Calculated properties

Task: estimate the HISS result for an intact Si-N bond near the Si<sub>2</sub>N<sub>2</sub>O/Si interface on the (001) face (2.2 Å into the amorphous Si2N2O from interface 1, total charge 0, reaction: Si-N + H2 → Si-H + H-N) (remark: one path at one site in one model; the top is that of the reactants' approach, before the bond breaks; not checked against measurements).
Answer: forward activation energy 0.90 eV and back-reaction barrier, E<sub>b</sub>,rev 1.93 eV

Q: What does RPBE give for a dangling bond of Si3≡Si• type near the Si(001)/HfSiO<sub>4</sub> interface (0.6 Å into the Si from interface 1, the upper (001) face of Si against HfSiO4, total charge 0, reaction: Si-H + H′2 → Si-H′ + HH′) (remark: one path at one site in one model; the same calculation in HSE06 missed its lab check)?
A: The forward activation energy is 1.46 eV, the back-reaction barrier, E<sub>b</sub>,rev is 1.46 eV and the reaction energy, ΔE is 0.00 eV.

Q: What does r2SCAN give for near-interface Ge dangling bond (back bonds: 2 Ge, 1 O) in HfO<sub>2</sub> on Ge(001) (0.4 Å into the Ge from interface 2, the lower (001) face of Ge against HfO2, total charge 0, reaction: Ge-H + H2O → Ge-OH + H2) (remark: one path at one site in one model; an end point may not be fully relaxed; may include a change elsewhere in the stack; more than one step, with one saddle converged; the path dips below its start; not checked against measurements)?
A: The forward activation energy is 0.13 eV.

Task: estimate the r²SCAN+rVV10 result for an O vacancy near the interface of amorphous La2O3 on amorphous SiO2 (2.4 Å into the amorphous La2O3 from interface 1, total charge 0, reaction: the O vacancy + H2 → 2 H on its cations) (remark: one path at one site in one model; the start was held apart, and is no minimum; a doubtful saddle; no saddle lies above both ends; a lower spin state wasn't relaxed; not checked against measurements).
Answer: forward activation energy 0.00 eV

Q: What does RPBE give for an O vacancy near the interface of amorphous SiO2 on amorphous InGaZnO4 (model 2) (0.5 Å into the amorphous InGaZnO4 from interface 2, total charge 0, reaction: the O vacancy + H2 → 2 H on its cations) (remark: one path at one site in one model; not checked against measurements)?
A: The forward activation energy is 1.29 eV, the back-reaction barrier, E<sub>b</sub>,rev is 2.18 eV and the reaction energy, ΔE is -0.89 eV.

Task: estimate the HSE06 result for a Si dangling bond (backed by two Ge and one O) near the interface of HfO2/SiO2 on Si0.75Ge0.25(001) strained to Si (0.4 Å into the Si0.75Ge0.25 from interface 4, the lower (001) face of Si0.75Ge0.25 against SiO2, total charge 0, reaction: Si• + HF → Si-F + H) (remark: one path at one site in one model; the molecule starts bonded to another atom; the released atom ends up bonded, not free; an end point may not be fully relaxed; more than one step, with one saddle converged; the path dips below its start; not checked against measurements).
Answer: forward activation energy 1.50 eV

Task: estimate the r²SCAN+rVV10 result for an intact Si-N bond near the Si<sub>3</sub>N<sub>4</sub>/Si interface on the (001) face (0.5 Å into the Si from interface 1, total charge 0, reaction: among the atoms of Si-N + HF, a step that breaks F-H and forms Si-F and N-H) (remark: one path at one site in one model; a more direct path may be much lower; not checked against measurements).
Answer: forward activation energy 0.56 eV and back-reaction barrier, E<sub>b</sub>,rev 0.69 eV

Task: estimate the RPBE result for a dangling bond of Si3≡Si• type near the Si(001)/HfO<sub>2</sub> interface (0.6 Å into the Si from interface 1, the upper (001) face of Si against HfO2, total charge 0, reaction: Si-H + H2O → Si-OH + H2) (remark: one path at one site in one model; not checked against measurements).
Answer: forward activation energy 1.59 eV, back-reaction barrier, E<sub>b</sub>,rev 1.52 eV and reaction energy, ΔE 0.07 eV

Task: estimate the HISS result for vacant O site near the boundary between non-crystalline Al<sub>2</sub>O<sub>3</sub> and non-crystalline SiO<sub>2</sub> (0.5 Å into the amorphous Al2O3 from interface 2, total charge +1, reaction: H in the O vacancy → the vacancy + H on a nearby anion) (remark: one path at one site in one model; not checked against measurements).
Answer: forward activation energy 2.58 eV, back-reaction barrier, E<sub>b</sub>,rev 1.44 eV and reaction energy, ΔE 1.15 eV

Q: What does r2SCAN give for an O vacancy near the interface of SiO<sub>2</sub> on the (0001) and (000-1) faces of 4H-SiC (3.5 Å into the amorphous SiO2 from interface 1, the Si face, (0001), of 4H-SiC against SiO2, total charge 0, reaction: Si-Si + a free H atom → Si• + H-Si, or a bridge of H) (remark: one path at one site in one model; the start is hardly a minimum; the reactants have a lower arrangement; not checked against measurements)?
A: The forward activation energy is 0.01 eV.

Task: estimate the HISS result for O vacancy in the vicinity of the a-SiO<sub>2</sub>/a-HfO<sub>2</sub> interface (model no. 2) (0.3 Å into the amorphous HfO2 from interface 1, total charge 0, reaction: the O vacancy + H2 → 2 H on its cations) (remark: one path at one site in one model; the H2 is bound to the site; may include a change elsewhere in the stack; the start is hardly a minimum; not checked against measurements).
Answer: forward activation energy 0.05 eV and reaction energy, ΔE -1.51 eV

Task: estimate the RPBE result for an O vacancy near the o-Hf<sub>0.5</sub>Zr<sub>0.5</sub>O<sub>2</sub>(100)/a-Al<sub>2</sub>O<sub>3</sub> interface (5.9 Å into the orthorhombic Hf0.5Zr0.5O2 from interface 1, total charge 0, reaction: among the atoms of the O vacancy + H2, a step that breaks Zr-H and Hf-H and forms Hf-H) (remark: one path at one site in one model; a more direct path may be much lower; the start was held apart, and is no minimum; a doubtful saddle; no saddle lies above both ends; not checked against measurements).
Answer: forward activation energy 0.00 eV

Q: What does RPBE give for vacant O site near the boundary between non-crystalline Y<sub>2</sub>O<sub>3</sub> and non-crystalline SiO<sub>2</sub> (1.3 Å into the amorphous Y2O3 from interface 1, total charge 0, reaction: among the atoms of the O vacancy + H2, a step that breaks Y-O, Y-H, Y-O and Y-H and forms Y-H, Y-O, Y-H and Y-H) (remark: one path at one site in one model; a more direct path may be much lower; an end point may not be fully relaxed; more than one step, with one saddle converged; not checked against measurements)?
A: The forward activation energy is 1.05 eV.

Task: estimate the HISS result for a silicon dangling bond back-bonded to three nitrogen atoms near the interface of Si<sub>3</sub>N<sub>4</sub> with the (1-100) surface of GaN (4.5 Å into the amorphous Si3N4 from interface 1, total charge 0, reaction: Si• + H2 → Si-H + H) (remark: one path at one site in one model; the released atom ends up bonded, not free; not checked against measurements).
Answer: forward activation energy 0.54 eV

Q: What does HISS give for a silicon dangling bond back-bonded to three oxygen atoms near the interface of SiO<sub>2</sub> with Si<sub>0.75</sub>Ge<sub>0.25</sub>(110) coherently strained to Si (4.3 Å into the amorphous SiO2 from interface 2, total charge 0, reaction: Si-H + H′2 → Si-H′ + HH′) (remark: one path at one site in one model; the same calculation in HSE06 missed its lab check)?
A: The forward activation energy is 2.73 eV, the back-reaction barrier, E<sub>b</sub>,rev is 2.63 eV and the reaction energy, ΔE is 0.10 eV.

Task: estimate the HISS result for a dangling O bond (O bonded to only one Al) near the amorphous Al<sub>2</sub>O<sub>3</sub>/single-layer MoS<sub>2</sub> interface (0.9 Å into the amorphous Al2O3 from interface 2, total charge 0, reaction: O-H + H′2 → O-H′ + HH′) (remark: one path at one site in one model; not checked against measurements).
Answer: forward activation energy 1.79 eV, back-reaction barrier, E<sub>b</sub>,rev 1.79 eV and reaction energy, ΔE 0.00 eV

Task: estimate the HSE06 result for an O vacancy near the interface of SiO<sub>2</sub> on a Si<sub>0.5</sub>Ge<sub>0.5</sub>(001) layer strained to the Si lattice (0.9 Å into the Si0.5Ge0.5 from interface 1, total charge 0, reaction: among the atoms of Si-Si + NH3, a step that breaks N-H and forms Si-H) (remark: one path at one site in one model; a more direct path may be much lower; not checked against measurements).
Answer: forward activation energy 0.45 eV and back-reaction barrier, E<sub>b</sub>,rev 0.82 eV

Task: estimate the HSE06 result for an ordinary Si-Si bond near the interface between SiO<sub>2</sub> and Si(001) (model 2) (1.9 Å into the Si from interface 1, total charge 0, reaction: Si-Si + HCl → Si-Cl + H-Si) (remark: one path at one site in one model; not checked against measurements).
Answer: forward activation energy 0.92 eV, back-reaction barrier, E<sub>b</sub>,rev 1.51 eV and reaction energy, ΔE -0.59 eV

Q: What does HISS give for a Ge dangling bond (backed by two Ge and one Si) near the interface of SiO2 on relaxed Si0.25Ge0.75(001) (0.5 Å into the Si0.25Ge0.75 from interface 2, total charge 0, reaction: Ge• + HCl → Ge-Cl + H) (remark: one path at one site in one model; a route with other bond changes is lower; not checked against measurements)?
A: The forward activation energy is 1.33 eV and the back-reaction barrier, E<sub>b</sub>,rev is 0.19 eV.